DFT results

HISS predicts that the Si-site vacancy in the interface region of SiO2 on a 4H-SiC(1-100) substrate (4-fold C-coordinated site in 4H-SiC, 2.1 Å away from interface 2) (remark: one site in one model; the same calculation in HSE06 missed its lab check) has a trap energy E_T − E_V for the -2/-3 transition, with E_V of 4H-SiC of 3.65 eV.